Computed values

Q: What does r2SCAN give for Cs2KBP2 (space group I4/mmm)?
A: The electron effective mass m* is 0.87 m_e.

Task: estimate the r2SCAN result for BaSr3O8 (space group Immm).
Answer: electron effective mass m* 0.61 m_e

Task: estimate the PBEsol result for AgRhS2 (space group R-3m).
Answer: electron effective mass m* 0.28 m_e

Task: estimate the HSE06 result for InNa2PS4 (space group I-42m).
Answer: electron effective mass m* 0.54 m_e

Q: What does r2SCAN give for Ca3PbF8 (space group Pm-3m)?
A: The electron effective mass m* is 1.10 m_e.

Task: estimate the PBEsol result for AlGaN2 (space group P3m1) (P = 3 GPa).
Answer: electron effective mass m* 0.24 m_e

Q: What does PBEsol+D4 give for Al4CdMgO8 (space group F-43m)?
A: The electron effective mass m* is 0.34 m_e.

Task: estimate the r²SCAN+rVV10 result for Sr2HfZrO6 (space group Pm).
Answer: electron effective mass m* 0.54 m_e

Q: What does PBEsol give for TlMgLiO3 (space group Imm2)?
A: The electron effective mass m* is 0.23 m_e.

Task: estimate the PBEsol result for In4Se5S (space group Pm).
Answer: electron effective mass m* 0.11 m_e

Q: What does r2SCAN give for TiSi5C6 (space group P3m1)?
A: The electron effective mass m* is 0.51 m_e.

Q: What does r²SCAN+D3(BJ) give for HfZn6O8 (space group Fm-3m)?
A: The electron effective mass m* is 0.24 m_e.

Task: estimate the vdW-DF2 result for MgAg2SiS4 (space group I-42m).
Answer: electron effective mass m* 0.21 m_e

Task: estimate the HISS+SOC result for Sr2CuInO3Se (space group P4/nmm).
Answer: electron effective mass m* 0.27 m_e

Q: What does r2SCAN give for TlCaSbBr5Cl (space group P1) (remark: doubtful)?
A: The electron effective mass m* is 0.83 m_e.

Task: estimate the TASK result for Sr3Y2O6 (space group I4/mmm) (remark: doubtful).
Answer: electron effective mass m* 0.47 m_e

Q: What does r2SCAN give for Zn2CdS3 (space group I-4m2) ((001) biaxial strain, ε = +0.75%)?
A: The electron effective mass m* is 0.18 m_e.

Task: estimate the PBEsol result for LiBrF4 (space group I-4).
Answer: electron effective mass m* 2.36 m_e

Q: What does r2SCAN give for Ta2CaK2O7 (space group I4/mmm)?
A: The electron effective mass m* is 0.46 m_e.

Q: What does PBEsol give for Sr2As2O2Te3 (space group C2/m)?
A: The electron effective mass m* is 0.31 m_e.

Task: estimate the PBEsol result for NaClF6 (space group R-3) (remark: doubtful).
Answer: electron effective mass m* 1.86 m_e

Q: What does r²SCAN+D3(BJ)-ATM give for LiKGeF6 (space group P312)?
A: The electron effective mass m* is 0.71 m_e.

Task: estimate the PBEsol result for RbCsH2Cl4 (space group I422).
Answer: electron effective mass m* 0.42 m_e

Q: What does PBEsol give for Na3K3SbAs2H3 (space group R3)?
A: The electron effective mass m* is 0.20 m_e.

Q: What does TASK give for MgHg2PbTe4 (space group I-4) (remark: doubtful)?
A: The electron effective mass m* is 0.57 m_e.

Q: What does mBEEF give for Ag2ZnSiSe4 (space group Pmn21)?
A: The electron effective mass m* is 0.15 m_e.

Q: What does MGGAC give for BeKN (space group Cmce)?
A: The electron effective mass m* is 0.53 m_e.

Q: What does rVV10 give for BiSc2SbSe4Te2 (space group Cm) (remark: doubtful)?
A: The electron effective mass m* is 0.99 m_e.

Q: What does PBEsol give for Nb3K2CsO9 (space group P3m1)?
A: The electron effective mass m* is 1.02 m_e.

Q: What does HSE06+D3(BJ) give for SnZr3SSe7 (space group P3m1)?
A: The electron effective mass m* is 0.44 m_e.

Q: What does r2SCAN give for Sr2SiO4 (space group P21/m)?
A: The electron effective mass m* is 0.46 m_e.

Q: What does LAK give for zinc molybdenum oxide (space group I41/a)?
A: The electron effective mass m* is 1.11 m_e.